First-principles data

1. the gas-phase ion-pair formation e⁻ + SiHBrI2 → SiHBrI⁺ + I⁻ + e⁻: PBE0-D3(BJ)//ωB97X-D3(BJ) (remark: not checked against measurements) thermodynamic threshold (T = 0 K) 7.59 eV
2. the gas-phase dissociative ionization e⁻ + SiHI2 → SiI2⁺ + H + 2 e⁻: r2SCAN-D4//ωB97X-D3(BJ) (remark: not checked against measurements) thermodynamic threshold (T = 0 K) 10.74 eV
3. electron-induced dipolar dissociation of gaseous SFBr into F⁻ and SBr⁺: ωB97M-V//ωB97X-D3(BJ) (remark: not checked against measurements) thermodynamic threshold (T = 0 K) 9.55 eV
4. loss of F⁻ from RuF2Cl2 on gas-phase electron attachment to leave neutral RuFCl2: ωB97M-V//ωB97X-D3(BJ) (remark: not checked against measurements; a ground state's spin is unsure) thermodynamic threshold (T = 0 K) -0.26 eV
5. the gas-phase ion-pair formation e⁻ + (SiMeCl2)2 → SiMeCl2⁺ + SiMeCl2⁻ + e⁻, parent molecule: 1,1,2,2-tetrachloro-1,2-dimethyldisilane: PBE0-D3(BJ)//ωB97X-D3(BJ) (remark: not checked against measurements) thermodynamic threshold (T = 0 K) 8.54 eV
6. the gas-phase dissociative ionization e⁻ + IrF6 → IrF5⁺ + F + 2 e⁻: PBE0-D3(BJ)//ωB97X-D3(BJ) (remark: not checked against measurements) thermodynamic threshold (T = 0 K) 15.02 eV
7. the gas-phase dissociative electron attachment e⁻ + WF5(NHMe) → WF5 + NHMe⁻: ωB97M-V//ωB97X-D3(BJ) (remark: not checked against measurements) thermodynamic threshold (T = 0 K) 2.74 eV
8. gas-phase dissociative electron attachment e⁻ + Si(NEtMe)(OMe)3 → Si(NEtMe)(OMe)2⁻ + OCH3: ωB97M-V//ωB97X-D3(BJ) (remark: not checked against measurements) thermodynamic threshold (T = 0 K) 3.89 eV
9. gas-phase dissociative electron attachment e⁻ + InMeF2 → InMeF⁻ + F: r2SCAN-D4//ωB97X-D3(BJ) (remark: not checked against measurements) thermodynamic threshold (T = 0 K) 2.91 eV
10. gas-phase ion-pair formation e⁻ + iBu → Me2C=CH2⁺ + H⁻ + e⁻, parent molecule: isobutyl radical: ωB97M-V//ωB97X-D3(BJ) (remark: not checked against measurements) thermodynamic threshold (T = 0 K) 9.41 eV
11. loss of H⁻ from SiH2ClBr on gas-phase electron attachment to leave neutral SiHClBr: CCSD(T)//ωB97X-D3(BJ) (remark: not checked against measurements) thermodynamic threshold (T = 0 K) 3.15 eV
12. gas-phase ion-pair formation e⁻ + BCl3(thf) → BCl2(thf)⁺ + Cl⁻ + e⁻, thf: tetrahydrofuran: PBE0-D3(BJ)//ωB97X-D3(BJ) (remark: not checked against measurements) thermodynamic threshold (T = 0 K) 6.30 eV
13. the gas-phase dissociative ionization e⁻ + SnEt2Cl → SnEt2 + Cl⁺ + 2 e⁻: r2SCAN-D4//ωB97X-D3(BJ) (remark: not checked against measurements) thermodynamic threshold (T = 0 K) 16.31 eV
14. gas-phase EI fragmentation pathway GaCl(OH)2 + e⁻ → Ga(OH)2 + Cl⁺ + 2e⁻: r2SCAN-D4//ωB97X-D3(BJ) (remark: not checked against measurements) thermodynamic threshold (T = 0 K) 17.23 eV
15. gas-phase dissociative electron attachment e⁻ + ZnMe(OCH2CF3) → ZnMe⁻ + OCH2CF3: PBE0-D3(BJ)//ωB97X-D3(BJ) (remark: not checked against measurements) thermodynamic threshold (T = 0 K) 3.03 eV
16. gas-phase dissociative ionization e⁻ + HfCl(OMe)2 → HfCl(OMe)⁺ + OCH3 + 2 e⁻: PBE0-D3(BJ)//ωB97X-D3(BJ) (remark: not checked against measurements) thermodynamic threshold (T = 0 K) 11.70 eV